Within HSE06, near-interfacial V_O in an amorphous ZrO2/Al2O3 bilayer, both layers amorphous (5.7 Å deep in the a-ZrO2 layer measured from interface 1, bonded to 3 Zr) (remark: one site in one model) is found to have a net spin moment (charge state 0) of 0.00 μB and a shortest distance across the vacancy, Zr-Zr (charge state 0) of 3.59 Å.
Within r²SCAN, B on Al's site next to interstitial H in wurtzite AlN (P63mc) (charge -1, Cs symmetry, local vibrational mode: the 4th highest of 5, in a phonon gap) is found to have a share of the mode's kinetic energy (on a nearby Al, the 2nd highest in share of 3 such) of 0.03, a share of the mode's kinetic energy (on an N 1.64 Å from the defect's B, the 3rd highest in share of 3 such) of 0.03 and a share of the mode's kinetic energy (on a nearby Al, the 3rd highest in share of 3 such) of 0.02.
The reaction Si-O + HF → Si-F + H-O of one molecule with one Si-O bond in non-crystalline Zn2SiO4 (at one 1.6 Å bond of the attacked SiO4 unit, selected for low transition-state energy, the leaving O bridging 1 Si and 1 Zn at an angle of 109°) was studied in r2SCAN on r2SCAN+rVV10 geometries (remark: barely checked against measurements; a learned potential made the glass; other bonds change too; probably about 0.2 eV too low, to judge by coupled cluster on molecules; the search is unsure in glasses with a metal; the molecule is no longer intact at the start; a higher saddle may lie on the way), where its activation barrier (from the molecule's lowest state beside the bond) equals 0.64 eV.
The etch step (*O)2Si(OH)2 + FNO(g) → (*O)2SiF(OH) + OH(NO)(g) (FNO replacing OH) on α-quartz SiO2(0001) with 9.7 geminal OH groups per nm² (cell area 1.44 nm²) was studied in r2SCAN+rVV10 (remark: not checked against measurements), where its adsorption energy before reaction (negative if bound) equals -0.34 eV, its reaction energy (from the separated reactants to the separated products) equals -0.20 eV, its reaction energy (from the separated reactants to the separated products, at the best site found) equals -0.30 eV, its reaction energy (from the separated reactants to the adsorbed products, before desorption) equals -0.63 eV and its desorption energy of the gaseous product equals 0.43 eV.
the Ti–Zr pair (neutral atoms, isolated) (lowest potential curve found, separated-atom asymptote set to zero) was studied in scalar-relativistic PBE0 (remark: not checked against measurements), where its interaction energy (1.2 Å apart) equals 43.65 eV, its interaction energy (1.3 Å apart) equals 25.96 eV, its interaction energy (1.4 Å apart) equals 14.61 eV, its interaction energy (1.5 Å apart) equals 7.455 eV, its interaction energy (1.6 Å apart) equals 3.126 eV and its interaction energy (1.8 Å apart) equals -0.882 eV.
Within DD-RSH-CAM, the Ti_Si defect in β-Si3N4 (remark: this method missed its lab check on levels) is found to have a zero phonon line (hole capture at charge -1) of 3.99 eV, a relaxation energy (hole capture at charge -1) of 0.84 eV, a mean phonon energy (hole capture at charge -1) of 110 meV, a lower bound on the Huang Rhys factor (hole capture at charge -1) of 7.6, a classical barrier to nonradiative capture (hole capture at charge -1) of 2.94 eV and an emission peak if radiative (hole capture at charge -1) of 3.15 eV.
the elementary step cyclo[CH2CH2CH2CH2CH2CH]* → cyclo[CH2CH2CH2CH2CHCH]* + H* on the Mo(111) surface was studied in RPBE//rev-vdW-DF2, where its activation barrier from the adsorbed reactant equals 0.54 eV.
Within harmonic transition-state theory on rev-vdW-DF2, CH3NC(CH2)NCH2(ads) → CH3NCCH2(ads) + CH2N(ads) on RhSi(011) with Si termination, MnP structure type, axes b < a < c (remark: this method missed its lab check on barriers) is found to have a log10 of the forward rate constant in s⁻¹ (200 °C) of 6.0, a log10 of the forward rate constant in s⁻¹ (300 °C) of 7.5, a log10 of the forward rate constant in s⁻¹ (400 °C) of 8.6 and a log10 of the backward rate constant in s⁻¹ (300 °C, per site at unit coverages) of 5.8.
An ordered monolayer of the phosphonic acid C11H26NO3P (R-PO(OH)2 → RPO3H* + ½ H2, R = 11-aminoundecyl) on clean copper (111) surface (coverage 3.64 molecules nm⁻², 1 per surface cell) was studied in optB88-vdW on rev-vdW-DF2 geometries (remark: not checked against measurements; noisy by about 0.05 eV), where its work function of the uncoated surface equals 5.08 eV.
gaseous SnMe3(Me-amd)⁻ (doublet, rearranged, anion of: (N,N'-dimethylacetamidinato)trimethyltin) was studied in ωB97X-D3(BJ) (remark: the ion is at best metastable), where its shortest Sn-C distance equals 2.182 Å and its shortest Sn-N distance equals 2.349 Å.
Within rev-vdW-DF2, surface-bound CO2 on PtSi (011) in the b < a < c axis setting, Si-terminated (remark: this method missed its lab check on binding energies) is found to have a harmonic free energy of adsorption at 10 Pa (200 °C) of 0.65 eV, a harmonic free energy of adsorption at 10 Pa (300 °C) of 0.89 eV and a harmonic free energy of adsorption at 10 Pa (400 °C) of 1.12 eV.
Within LAK ΔSCF on r2SCAN geometries, an O atom (neighbours Ga at 1.80 Å (which has 4 O), Zn at 1.94 Å (5 O), Zn at 1.96 Å (4 O)) in a-GaZnO (Ga:Zn = 1:1) (melt-quench model no. 2, without defects) (remark: not checked against measurements; a learned potential made the glass) is found to have a core-level O 1s binding-energy shift (relative to its element's mean in the defect-free film) of -0.33 eV.